Simulation summary

According to r2SCAN+U, LaCoF₅ (C2/c, #15) has a V_zz(La) of -6.38 ×10²¹ V/m², an EFG asymmetry parameter η at the La site of 0.31, an absolute value of eQV_zz/h at the lanthanum nucleus of 31.8 MHz, a highest nuclear quadrupole resonance frequency of lanthanum of 6.74 MHz, a V_zz(Co) of -8.85 ×10²¹ V/m² and an EFG asymmetry parameter η at the Co site of 0.67. At the r2SCAN+rVV10 level, FrRbH₂ (P4/mmm, #123) shows a V_zz(Fr) of 0.137 ×10²¹ V/m², an EFG asymmetry parameter η at the Fr site of 0.00, a V_zz(Rb) of 0.33 ×10²¹ V/m², an EFG asymmetry parameter η at the Rb site of 0.00, an absolute value of eQV_zz/h at the rubidium nucleus of 1.07 MHz and a highest nuclear quadrupole resonance frequency of rubidium of 0.537 MHz. At the r2SCAN+rVV10 level, Rb3InTh2Te6 (C2/m) shows a V_zz(In) of 4.57 ×10²¹ V/m², an EFG asymmetry parameter η at the In site of 0.15, an absolute value of eQV_zz/h at the indium nucleus of 85.3 MHz, a highest nuclear quadrupole resonance frequency of indium of 14.2 MHz, a V_zz(Th) of -9.80 ×10²¹ V/m² and an EFG asymmetry parameter η at the Th site of 0.90. At the r2SCAN+rVV10 level, WTe4Cl (P-1) shows a V_zz(W) of -5.51 ×10²¹ V/m², an EFG asymmetry parameter η at the W site of 0.61, a V_zz(Cl) of 9.93 ×10²¹ V/m², an EFG asymmetry parameter η at the Cl site of 0.61, an absolute value of eQV_zz/h at the chlorine nucleus of 19.6 MHz and a highest nuclear quadrupole resonance frequency of chlorine of 10.4 MHz. At the DFT (r2SCAN) level, AgAu₄Sn (C2/m, #12) shows a V_zz(Ag) of 3.86 ×10²¹ V/m², an EFG asymmetry parameter η at the Ag site of 0.23, a V_zz(Sn) of -2.96 ×10²¹ V/m² and an EFG asymmetry parameter η at the Sn site of 0.12. At the DFT (r2SCAN) level, Cr₃MnRh₄ (I4/mmm, #139) shows a V_zz(Mn) of -0.87 ×10²¹ V/m², an EFG asymmetry parameter η at the Mn site of 0.00, an absolute value of eQV_zz/h at the manganese nucleus of 6.98 MHz, a highest nuclear quadrupole resonance frequency of manganese of 2.09 MHz, a V_zz(Rh) of 2.68 ×10²¹ V/m² and an EFG asymmetry parameter η at the Rh site of 0.18. According to DFT (r2SCAN), MnPdZn2 (I4/mmm) has a V_zz(Mn) of 4.72 ×10²¹ V/m², an EFG asymmetry parameter η at the Mn site of 0.02, an absolute value of eQV_zz/h at the manganese nucleus of 37.7 MHz, a highest nuclear quadrupole resonance frequency of manganese of 11.3 MHz, a V_zz(Pd) of -2.94 ×10²¹ V/m² and an EFG asymmetry parameter η at the Pd site of 0.39. According to DFT (r2SCAN), SrPd2Ge (Pnma) has a V_zz(Sr) of 4.94 ×10²¹ V/m², an EFG asymmetry parameter η at the Sr site of 0.46, an absolute value of eQV_zz/h at the strontium nucleus of 36.4 MHz, a highest nuclear quadrupole resonance frequency of strontium of 5.97 MHz, a V_zz(Pd) of 6.96 ×10²¹ V/m² and an EFG asymmetry parameter η at the Pd site of 0.76.